{"formula": "MnFe2C", "sg": "P21/c", "xc": "MACE-MPA-0 (machine-learned potential)", "modulus of rigidity (Hill average) [GPa]": 110.4, "Young's modulus E in the Hill approximation [GPa]": 263.9, "highest phonon frequency at q = 0 for the cell used in the calculation [cm^-1]": 557.2, "energy of mixing ΔE_mix (reference states: Mn3C and Fe3C, both in space group Pnma) [meV atom⁻¹]": -0.835, "Poisson's ratio (Voigt–Reuss–Hill average)": 0.195, "speed of sound (longitudinal, polycrystalline) [km s⁻¹]": 5.950}
{"formula": "Cu5AgZnO8", "sg": "Immm", "xc": "MACE-MPA-0 (machine-learned potential)", "modulus of rigidity (Hill average) [GPa]": 25.70, "Young's modulus E in the Hill approximation [GPa]": 71.99, "highest phonon frequency at q = 0 for the cell used in the calculation [cm^-1]": 550.0, "Poisson's ratio (Voigt–Reuss–Hill average)": 0.401, "speed of sound (longitudinal, polycrystalline) [km s⁻¹]": 5.488, "transverse acoustic velocity v_T in polycrystalline form [km s⁻¹]": 2.234}
{"formula": "TaW2Mo", "sg": "F-43m", "xc": "PET-OMat-S (machine-learned potential)", "modulus of rigidity (Hill average) [GPa]": 105.4, "Young's modulus E in the Hill approximation [GPa]": 278.6, "C11 [GPa]": 419.8, "C12 [GPa]": 179.5, "C44 [GPa]": 96.59, "Poisson's ratio (Voigt–Reuss–Hill average)": 0.321}
{"formula": "ScRhPtIn", "sg": "I-4m2", "xc": "MACE-MPA-0 (machine-learned potential)", "modulus of rigidity (Hill average) [GPa]": 59.86, "Young's modulus E in the Hill approximation [GPa]": 159.1, "C11 [GPa]": 217.4, "C12 [GPa]": 87.64, "C13 [GPa]": 144.6, "C33 [GPa]": 227.9}
{"formula": "TiTcPtAl", "sg": "F-43m", "xc": "DFT-PBEsol", "modulus of rigidity (Hill average) [GPa]": 118.3, "Young's modulus E in the Hill approximation [GPa]": 301.7, "C11 [GPa]": 387.4, "C12 [GPa]": 142.0, "C44 [GPa]": 115.4}
{"formula": "ordered W2.5Mo0.5Ni", "sg": "P-4m2", "xc": "EAM (force field)", "modulus of rigidity (Hill average) [GPa]": 111.2, "Young's modulus E in the Hill approximation [GPa]": 291.7, "C11 [GPa]": 501.1, "C12 [GPa]": 138.7, "C13 [GPa]": 140.0, "C33 [GPa]": 482.1}
{"formula": "Ag5PdAl9", "sg": "R3", "xc": "PET-MAD-S 1.6 (machine-learned potential)", "modulus of rigidity (Hill average) [GPa]": 37.49, "Young's modulus E in the Hill approximation [GPa]": 99.27, "highest phonon frequency at q = 0 for the cell used in the calculation [cm^-1]": 323.9, "energy of mixing ΔE_mix (reference states: Ag2Al3 and Pd2Al3, both in space group P-3m1) [meV atom⁻¹]": -9.047, "Poisson's ratio (Voigt–Reuss–Hill average)": 0.324, "speed of sound (longitudinal, polycrystalline) [km s⁻¹]": 5.044}
{"formula": "Sc3CuAl2", "sg": "P4/mmm", "xc": "PET-OMat-S (machine-learned potential)", "modulus of rigidity (Hill average) [GPa]": 44.64, "Young's modulus E in the Hill approximation [GPa]": 112.8, "C11 [GPa]": 115.2, "C12 [GPa]": 54.19, "C13 [GPa]": 68.71, "C33 [GPa]": 99.45}
{"formula": "9R-BaGeO3", "sg": "R-3m", "xc": "rigid-ion Morse (force field)", "modulus of rigidity (Hill average) [GPa]": 69.33, "Young's modulus E in the Hill approximation [GPa]": 176.9, "C11 [GPa]": 219.6, "C12 [GPa]": 89.46, "C13 [GPa]": 57.25, "C33 [GPa]": 350.6}
{"formula": "Ti4Au4Al3Tl", "sg": "P-43m", "xc": "hybrid DFT (HSE06)", "modulus of rigidity (Hill average) [GPa]": 56.46, "Young's modulus E in the Hill approximation [GPa]": 147.8, "energy of mixing ΔE_mix (reference states: TiAuAl and TiAuTl, both in space group F-43m) [meV atom⁻¹]": 0.638, "Poisson's ratio (Voigt–Reuss–Hill average)": 0.309, "speed of sound (longitudinal, polycrystalline) [km s⁻¹]": 4.727, "transverse acoustic velocity v_T in polycrystalline form [km s⁻¹]": 2.484}
{"formula": "ScHf4Rh5", "sg": "P4/mmm", "xc": "PET-MAD-S 1.6 (machine-learned potential)", "modulus of rigidity (Hill average) [GPa]": 27.37, "Young's modulus E in the Hill approximation [GPa]": 77.41, "C11 [GPa]": 170.0, "C12 [GPa]": 138.8, "C13 [GPa]": 142.0, "C33 [GPa]": 169.6}
{"formula": "RbMgBi", "sg": "P4/nmm", "xc": "SevenNet-0 (machine-learned potential)", "modulus of rigidity (Hill average) [GPa]": 10.14, "Young's modulus E in the Hill approximation [GPa]": 25.73, "C11 [GPa]": 45.10, "C12 [GPa]": 11.89, "C13 [GPa]": 12.13, "C33 [GPa]": 18.88}
{"formula": "CaMg3C6", "sg": "Pm", "xc": "Hartree-Fock", "modulus of rigidity (Hill average) [GPa]": 39.82, "Young's modulus E in the Hill approximation [GPa]": 102.9, "highest phonon frequency at q = 0 for the cell used in the calculation [cm^-1]": 1783, "energy of mixing ΔE_mix (reference states: Mg2C3 and Ca2C3, both in space group Pnnm) [meV atom⁻¹]": 36.08, "Poisson's ratio (Voigt–Reuss–Hill average)": 0.292, "speed of sound (longitudinal, polycrystalline) [km s⁻¹]": 7.949}
{"formula": "CuGaTe2", "sg": "P3m1", "xc": "PET-OMat-S (machine-learned potential)", "modulus of rigidity (Hill average) [GPa]": 18.17, "Young's modulus E in the Hill approximation [GPa]": 47.99, "C11 [GPa]": 71.60, "C12 [GPa]": 41.28, "C13 [GPa]": 21.89, "C33 [GPa]": 87.77, "measured": "CuGaTe2 (chalcopyrite, I-42d): Young's modulus 60.4 GPa (ultrasound)"}
{"formula": "BaTiPt", "sg": "P4/nmm", "xc": "PET-MAD-S 1.6 (machine-learned potential)", "modulus of rigidity (Hill average) [GPa]": 19.25, "Young's modulus E in the Hill approximation [GPa]": 49.75, "C11 [GPa]": 94.77, "C12 [GPa]": 36.71, "C13 [GPa]": 30.37, "C33 [GPa]": 33.54}
{"formula": "MgAg2SnTe2Se2", "sg": "Fmm2", "xc": "SevenNet-l3i5 (machine-learned potential)", "modulus of rigidity (Hill average) [GPa]": 11.06, "Young's modulus E in the Hill approximation [GPa]": 30.29, "highest phonon frequency at q = 0 for the cell used in the calculation [cm^-1]": 236.6, "energy of mixing ΔE_mix (reference states: MgAg2SnTe4 and MgAg2SnSe4, both in space group I-42m) [meV atom⁻¹]": 13.79, "Poisson's ratio (Voigt–Reuss–Hill average)": 0.370, "speed of sound (longitudinal, polycrystalline) [km s⁻¹]": 3.234}
{"formula": "Ti8Pb3SiN4", "sg": "R-3m", "xc": "MACE-MPA-0 (machine-learned potential)", "modulus of rigidity (Hill average) [GPa]": 66.48, "Young's modulus E in the Hill approximation [GPa]": 171.6, "C11 [GPa]": 249.8, "C12 [GPa]": 86.67, "C13 [GPa]": 81.13, "C33 [GPa]": 234.6}
{"formula": "V2Ru4GaSi", "sg": "P42/mmc", "xc": "MACE-MPA-0 (machine-learned potential)", "modulus of rigidity (Hill average) [GPa]": 115.6, "Young's modulus E in the Hill approximation [GPa]": 302.5, "C11 [GPa]": 406.8, "C12 [GPa]": 182.5, "C13 [GPa]": 196.7, "C33 [GPa]": 401.5}
{"formula": "SrCa3Pd4P4", "sg": "Pmm2", "xc": "DFT-PBEsol", "remark": "doubtful: the cell's symmetry or starting geometry may have kept it from a lower structure", "modulus of rigidity (Hill average) [GPa]": 34.57, "Young's modulus E in the Hill approximation [GPa]": 91.47}
{"formula": "Hf2FeCo4Ni2", "sg": "C2", "xc": "MACE-MPA-0 (machine-learned potential)", "modulus of rigidity (Hill average) [GPa]": 63.55, "Young's modulus E in the Hill approximation [GPa]": 169.9, "highest phonon frequency at q = 0 for the cell used in the calculation [cm^-1]": 308.1, "energy of mixing ΔE_mix (reference states: Hf2FeCo6 and Hf2FeNi6, both in space group C2/m) [meV atom⁻¹]": 1.327, "Poisson's ratio (Voigt–Reuss–Hill average)": 0.337, "speed of sound (longitudinal, polycrystalline) [km s⁻¹]": 4.882}
{"formula": "HfTaNiSi2", "sg": "C2/m", "xc": "PET-OMat-S (machine-learned potential)", "modulus of rigidity (Hill average) [GPa]": 105.6, "Young's modulus E in the Hill approximation [GPa]": 266.1, "Poisson's ratio (Voigt–Reuss–Hill average)": 0.260, "speed of sound (longitudinal, polycrystalline) [km s⁻¹]": 5.546, "transverse acoustic velocity v_T in polycrystalline form [km s⁻¹]": 3.157, "Debye temperature from elastic constants [K]": 424.9}
{"formula": "LaRuIrAsP", "sg": "C2221", "xc": "MACE-MPA-0 (machine-learned potential)", "remark": "doubtful: it relaxed to a cell whose proportions differ from the given one's by over 8%", "modulus of rigidity (Hill average) [GPa]": 40.03, "Young's modulus E in the Hill approximation [GPa]": 105.1, "highest phonon frequency at q = 0 for the cell used in the calculation [cm^-1]": 330.4, "energy of mixing ΔE_mix (reference states: LaRuIrAs2 and LaRuIrP2, both in space group I-4m2) [meV atom⁻¹]": -22.44, "Poisson's ratio (Voigt–Reuss–Hill average)": 0.313, "speed of sound (longitudinal, polycrystalline) [km s⁻¹]": 3.863}
{"formula": "CdZn3S3Te", "sg": "Cm", "xc": "Stillinger-Weber (force field)", "modulus of rigidity (Hill average) [GPa]": 31.68, "Young's modulus E in the Hill approximation [GPa]": 84.10, "Poisson's ratio (Voigt–Reuss–Hill average)": 0.328, "speed of sound (longitudinal, polycrystalline) [km s⁻¹]": 5.083, "transverse acoustic velocity v_T in polycrystalline form [km s⁻¹]": 2.574, "Debye temperature from elastic constants [K]": 301.6}
{"formula": "Li4Si2TeSe4S", "sg": "Cm", "xc": "PET-OMat-S+D3(BJ) (machine-learned potential)", "modulus of rigidity (Hill average) [GPa]": 15.00, "Young's modulus E in the Hill approximation [GPa]": 39.18, "highest phonon frequency at q = 0 for the cell used in the calculation [cm^-1]": 466.2, "energy of mixing ΔE_mix (reference states: Li2SiSe2S and Li2SiTeSe2, both in space group Cmc21) [meV atom⁻¹]": 11.24, "Poisson's ratio (Voigt–Reuss–Hill average)": 0.306, "speed of sound (longitudinal, polycrystalline) [km s⁻¹]": 3.938}
{"formula": "MnFe2PtNi4", "sg": "Amm2", "xc": "MACE-MPA-0 (machine-learned potential)", "modulus of rigidity (Hill average) [GPa]": 83.52, "Young's modulus E in the Hill approximation [GPa]": 216.9, "highest phonon frequency at q = 0 for the cell used in the calculation [cm^-1]": 251.6, "energy of mixing ΔE_mix (reference states: Mn3PtNi4 and Fe3PtNi4, both in space group Cmmm) [meV atom⁻¹]": 7.096, "Poisson's ratio (Voigt–Reuss–Hill average)": 0.298, "speed of sound (longitudinal, polycrystalline) [km s⁻¹]": 5.331}
{"formula": "CaAuZn2", "sg": "Cmcm", "xc": "PET-MAD-S 1.6 (machine-learned potential)", "modulus of rigidity (Hill average) [GPa]": 23.68, "Young's modulus E in the Hill approximation [GPa]": 63.37, "Poisson's ratio (Voigt–Reuss–Hill average)": 0.338, "speed of sound (longitudinal, polycrystalline) [km s⁻¹]": 3.516, "transverse acoustic velocity v_T in polycrystalline form [km s⁻¹]": 1.738, "Debye temperature from elastic constants [K]": 215.9}
{"formula": "CdHgZn3Te5", "sg": "Cm", "xc": "PET-OMAD-S (machine-learned potential)", "modulus of rigidity (Hill average) [GPa]": 18.27, "Young's modulus E in the Hill approximation [GPa]": 48.23, "Poisson's ratio (Voigt–Reuss–Hill average)": 0.320, "speed of sound (longitudinal, polycrystalline) [km s⁻¹]": 3.317, "transverse acoustic velocity v_T in polycrystalline form [km s⁻¹]": 1.708, "Debye temperature from elastic constants [K]": 182.4}
{"formula": "Ba4ZnAg3Pb4", "sg": "Imm2", "xc": "SevenNet-l3i5 (machine-learned potential)", "modulus of rigidity (Hill average) [GPa]": 12.79, "Young's modulus E in the Hill approximation [GPa]": 33.87, "highest phonon frequency at q = 0 for the cell used in the calculation [cm^-1]": 118.8, "energy of mixing ΔE_mix (reference states: BaZnPb and BaAgPb, both in space group P63/mmc) [meV atom⁻¹]": -1.582, "Poisson's ratio (Voigt–Reuss–Hill average)": 0.324, "speed of sound (longitudinal, polycrystalline) [km s⁻¹]": 2.638}
{"formula": "ZrMoO5", "sg": "C2/c", "xc": "DFT-PBEsol", "remark": "doubtful: it relaxed to a cell whose proportions differ from the given one's by over 8%", "modulus of rigidity (Hill average) [GPa]": 20.75, "Young's modulus E in the Hill approximation [GPa]": 52.28, "Poisson's ratio (Voigt–Reuss–Hill average)": 0.260}
{"formula": "Cd3HgS2Se2", "sg": "R3m", "xc": "Stillinger-Weber (force field)", "modulus of rigidity (Hill average) [GPa]": 31.75, "Young's modulus E in the Hill approximation [GPa]": 80.73, "C11 [GPa]": 104.3, "C12 [GPa]": 37.77, "C13 [GPa]": 34.39, "C33 [GPa]": 107.5}
{"formula": "Co2Ni", "sg": "I4/mmm", "xc": "MEAM (force field)", "modulus of rigidity (Hill average) [GPa]": 87.92, "Young's modulus E in the Hill approximation [GPa]": 230.1, "C11 [GPa]": 333.4, "C12 [GPa]": 109.3, "C13 [GPa]": 157.8, "C33 [GPa]": 284.6}
{"formula": "Lu2O2Se", "sg": "P63/mmc", "xc": "MACE-MPA-0 (machine-learned potential)", "modulus of rigidity (Hill average) [GPa]": 68.17, "Young's modulus E in the Hill approximation [GPa]": 172.0, "C11 [GPa]": 217.2, "C12 [GPa]": 94.47, "C13 [GPa]": 64.21, "C33 [GPa]": 207.1}